Task: estimate the r2SCAN+rVV10 result for the (001) face of zirconium selenide ZrSe3 in P21/m, No. 11 (terminated by 2 Se, with Zr beneath).
Answer: Δz of surface Se (positive away from the slab center) 0.01 Å

Task: estimate the r²SCAN result for the (110) face of titanium molybdenum carbide Ti4MoC4 in I4/m, No. 87 (terminated by half a layer of Mo, with TiC beneath).
Answer: Δz of surface Mo (positive away from the slab center) -0.23 Å

Q: What does r²SCAN give for ZrCuSiAs-type LaZnAsO(101) (As-terminated, with ZnO beneath)?
A: The Δz of surface As (positive away from the slab center) is 0.00 Å.

Task: estimate the r²SCAN result for the (010) face of titanium tin oxide TiSn7O16 in Immm, No. 71 (terminated by 4 O, with TiSn7O8 beneath).
Answer: Δz of surface O (positive away from the slab center) 0.02 Å